With HSE06, we obtain for a Fe substitutional on Zr (Fe(Zr)) in monoclinic ZrO2 (charge +2, spin 3, about C1 symmetry, nucleus: O with 1 Fe at 2.06 Å and 3 Zr at 2.12 to 2.24 Å, 2.06 Å from the atom with the most spin) an isotropic ¹⁷O hyperfine coupling a of -11.4 MHz, an axial ¹⁷O hyperfine coupling b (A∥ = a + 2b) of -2.85 MHz, a quadrupole coupling eQVzz/h of ¹⁷O of -1.88 MHz, a field-gradient asymmetry η of 0.27, a net spin on the atom (in its Voronoi cell) of 0.118 electrons and a net s spin on the atom (in its PAW sphere) of 0.009 electrons.
With RPBE//rev-vdW-DF2, we obtain for an adlayer of Cp on Si-terminated ZrSi2(021) (axes c < a < b) (1.53 nm² of surface per periodic cell) (remark: not checked against measurements; at best metastable in rev-vdW-DF2; a forced packing, past saturation) a mean formation energy per adsorbate (6.6 per nm², against CH4(g) and H2(g)) of 8.35 eV.
Calculations on an O atom (neighbours Ga at 1.83 Å (which has 4 O), Ga at 1.92 Å (3 O), In at 2.18 Å (6 O); 3.03 Å from the defect) at an O vacancy holding one H (charge -1; as H on metal; the missing O was bonded to 2 Ga and 1 Zn; nearest metals Ga at 1.6 Å, Zn at 1.6 Å, Ga at 1.9 Å, Zn at 3.6 Å and Ga at 3.8 Å) in InGaZnO4 in the amorphous phase with r²SCAN ΔSCF (remark: not checked against measurements; a learned potential made the glass; metals trap two of the electrons, and in HSE06 such forms are almost never as stable as charge +1; includes a lasting rearrangement of the glass; without the cell's charged background, about 0.2 eV higher per unit of positive charge) yield a core-level O 1s binding-energy shift (relative to its element's mean in the defect-free film) of -0.12 eV.
With RPBE on rescaled r²SCAN geometries, we obtain for a free-standing 0.95 nm thick (111) film of Ag in Fm-3m (4 atomic layers, 300 K, current along [10-1]) (remark: not checked against measurements) a ballistic conductance per width of 11.2 G₀/nm, a ballistic conductance per cross-sectional area of 0.893 ×10¹⁵ S/m², a ratio to the bulk's ballistic conductance per area of 1.03 and a ratio to the bulk's conductivity (at the same constant relaxation time) of 1.00.
Calculations on three-step thermal Ru ALD (Ru(DMBD)(CO)3 → O2 → NH3) on Ru(0001) (doses: 10 Pa for 2 s then 100 Pa for 10 s then 100 Pa for 10 s, with 5 s purges, dmbd: 2,3-dimethylbutadiene) with a mean-field microkinetic model on RPBE//rev-vdW-DF2 (worse than guessing on published processes) (remark: this model missed its lab check; the model has no sink for the precursor's carbon, so any that stays limits growth; no sign that the precursor is stable; the window has gaps) yield a highest temperature of the ALD window (scanned from 50 to 400 °C) of 400 °C.
Calculations on cubic CuAu3 in Pm-3m (r²SCAN geometry) with HSE06 yield a mean Fermi velocity of 13.0 ×10⁵ m/s.
With r²SCAN ΔSCF, we obtain for the H-Sb pair (H(i)–Sb(Si)) in c-Si (charge 0, atom: Si with 1 H at 1.56 Å, 3 Si at 2.33 Å and 1 Sb at 2.88 Å, 1.6 Å from the defect) (remark: such values missed their lab check; one k-point can split like atoms by about 0.3 eV; the frozen core may make Si's shifts 10 to 20% too large) an initial-state part of the Si 2p shift (relative to the perfect crystal) of -0.17 eV and a final-state (screening) part of the Si 2p shift (relative to the perfect crystal) of 0.03 eV.
With HISS, we obtain for oxygen vacancy near the a-HfO2/a-InGaZn4O7 interface (5.5 Å into the amorphous HfO2 from interface 2, total charge +2, reaction: H in the O vacancy + H on a nearby anion → the vacancy + H2) (remark: one path at one site in one model; the H2 is bound to the site; more than one step, with one saddle converged; not checked against measurements) a reverse barrier of 0.43 eV.
Calculations on the reaction Si-C + H2O → Si-OH + H-C of one molecule with one Si-C bond in amorphous SiOCN network in which 11% of the atoms are hydrogen (simulation cell Si40O40N18C10H14) (at one 1.98 Å bond picked for a low transition state and for a low product, with the attacked Si bonded to 2 O, 1 N and 1 C, and the leaving C to 2 H and 2 Si at angles of 97°, 109° and 140° to the bond) with rev-vdW-DF2 on r²SCAN+rVV10 geometries (remark: barely checked against measurements; the glass is a bond-switching model; probably about 0.2 eV too low, to judge by coupled cluster on molecules) yield a transition-state energy (relative to the free gas and the empty glass) of 0.70 eV and an activation barrier (from the molecule's lowest state beside the bond) of 1.28 eV.
With LAK on r²SCAN geometries, we obtain for cubic SiC (3C, F-43m) with 6.25% of the silicon atoms replaced by bismuth (3.0×10²¹ cm⁻³) (neutral dopants arranged periodically, fixed undoped r2SCAN cell, without spin-orbit interaction) (remark: not checked against measurements) a band velocity relative to the undoped band's (corrected for the array's band folding, at the Fermi surface) of 0.98, a spectral weight kept by the unfolded band (at the Fermi surface) of 96 %, a share of the band on Bi (at the Fermi surface) of 10 % and a share of the band on the replaced atom before doping (at the Fermi surface) of 4.8 %.
Calculations on the gas-phase dissociative electron attachment e⁻ + TeMeBr → TeMe⁻ + Br with ωB97M-V//ωB97X-D3(BJ) (remark: not checked against measurements) yield a thermochemical threshold energy at 0 K of 0.44 eV.
With r2SCAN, we obtain for a free-standing 0.47 nm diameter [110] nanowire of cubic NiSi2 in Fm-3m (5 atoms per unit cell, composition Ni2Si3) (remark: not checked against measurements; magnetic here, unlike the bulk, perhaps spuriously) an excess energy over the bulk crystal (0 K, surplus atoms referred to Ni metal) of 1.202 eV/atom and an excess energy per nominal surface area (0 K, surplus atoms referred to Ni metal) of 1.73 J/m².
With rev-vdW-DF2, we obtain for a cluster of 5 Mo atoms on the bare MgO(100) surface (unreacted adsorbed state) (remark: the same calculation in r2SCAN+rVV10 missed its lab check; the program warned about an electronic state; the flat form isn't level) an energy of the heaped or upright form less the flat-lying form of -0.79 eV.
Calculations on the gas-phase reaction TaF4(NHMe) → TaHF4 + HN=CH2 with ωB97M(2)//PBE0-D3(BJ) (remark: not checked against measurements; the saddle lies below the separated products) yield an activation enthalpy at 298 K (one step) of 198.1 kJ/mol.
Calculations on tetragonal Ba5Pb3 in I4/mcm (r²SCAN geometry) with PBEsol (remark: the structure isn't fully relaxed) yield a product ρλ of resistivity and mean free path (constant mean free path, along a) of 82.9 ×10⁻¹⁶ Ω m², a product ρλ of resistivity and mean free path (constant mean free path, along c) of 211 ×10⁻¹⁶ Ω m² and a product ρλ of resistivity and mean free path (constant mean free path, from the conductivity's mean over directions) of 104 ×10⁻¹⁶ Ω m².
Calculations on an isolated pair of neutral B and Ga atoms (lowest electronic state found, classical scattering by the repulsive part of the potential, by centre-of-mass energy) with scalar-relativistic PBE0 (remark: not checked against measurements) yield a momentum-transfer cross section (at 100 eV) of 2.02 Å², a momentum-transfer cross section (at 300 eV) of 1.08 Å², a momentum-transfer cross section (at 1000 eV) of 0.486 Å² and a momentum-transfer cross section (at 3000 eV) of 0.193 Å².
Calculations on a single rhodium adatom on rhodium (111) with a quarter-monolayer oxygen coverage with r²SCAN+rVV10 (remark: not checked against measurements; the slab's magnetism may be an artefact; the added element's arrangement is assumed) yield a hopping diffusion barrier in the easiest direction of 0.392 eV.
With scalar-relativistic ωB97M-V, we obtain for the barium–lutetium neutral-atom pair in isolation (energies in the center-of-mass system, collision at zero impact parameter, lowest state found) (remark: not checked against measurements) a distance of closest approach (at 1000 eV) of 0.746 Å and a distance of closest approach (at 3000 eV) of 0.551 Å.
With RPBE//r²SCAN+rVV10, we obtain for the etch step (*C)3Si(OH) + H2O(g) + H2O(g) → (*C)2Si(OH)2 + *CH + H2O(g) (H2O breaking the Si-C back bond, with a second H2O as the proton's relay) on OH-covered 4H-SiC(0001) (one OH on each outermost Si) (computational cell spanning 0.98 nm² in the surface plane) (remark: r2SCAN+rVV10 missed its lab check on barriers; a higher saddle may lie on the way; on the hexagonally stacked one of this polytype's two terraces; the saddle covers only a later part of the step) an activation barrier (from the adsorbed state) of 5.55 eV and a transition-state energy (relative to the separated reactants) of 5.33 eV.
With PBE0-D3(BJ), we obtain for the gas-phase reaction SbH2(NCO) → SbH2 + NCO a Sb-N distance to the leaving ligand in the reactant of 2.031 Å, a total Wiberg-Mayer bond order to the leaving ligand of 0.75, a relaxed force constant of the bond that breaks of 247 N/m, a Bader charge on the leaving ligand in the reactant of -0.65 e and an electronic dissociation energy to unrelaxed fragments of 323 kJ/mol.
Calculations on Cl_i defect in amorphous In-Ga-Zn oxide, cation ratio In:Ga:Zn = 2:3:1 (vs. ½Cl2, Fermi level set to the CB edge, relaxed site structure for q = -1: twofold-coordinated chloride, r(Cl–Zn) = 2.39 Å and r(Cl–In) = 2.92 Å) with DD-PBE0 (remark: a learned potential made the glass; not checked against measurements; one site in one model) yield a formation energy (charge -1) of -1.69 eV.
With r2SCAN, we obtain for the H-C pair (H(i)–C(As)) in CuAu-type InGaAs2 (ordered alloy, ground-state structure in each charge state) (remark: not checked against measurements) a lowest principal value of the elastic dipole (positive if it expands the crystal) (charge 0) of -7.3 eV, a middle principal value of the elastic dipole (positive if it expands the crystal) (charge 0) of -6.4 eV and a highest principal value of the elastic dipole (positive if it expands the crystal) (charge 0) of 0.9 eV.
Calculations on (cyclopentadienyl)tris(dimethylamido)hafnium adsorbed on a full inhibitor layer of (dimethylamino)trimethylsilane (bound by SiMe3(NMe2) + H* → SiC3H9* + C2H7N; 2.8 per nm²), less one molecule per cell, on amorphous SiO2 with 4.1 OH/nm² (cell footprint 1.45 nm²) with transition-state theory on optB88-vdW//r²SCAN+rVV10 (remark: not checked against measurements; one patch of a glass that a learned potential made; the slab has a lower form; with estimated vibrations) yield a Arrhenius activation energy of molecular desorption (250 °C) of 0.91 eV, a log10 of the rate constant of molecular desorption in s⁻¹ (150 °C) of 8.2, a log10 of the rate constant of molecular desorption in s⁻¹ (250 °C) of 10.3 and a log10 of the rate constant of molecular desorption in s⁻¹ (350 °C) of 11.7.
Calculations on a shorted capacitor of tetragonal (P4mm) PbTiO3 (001) between V(001) electrodes (17 cation planes thick, ending in PbO, bcc V strained to fit the film, abrupt single-domain model) with r²SCAN+rVV10 (remark: not checked against measurements) yield a mean out-of-plane polar cation-anion offset in the bulk of 0.41 Å.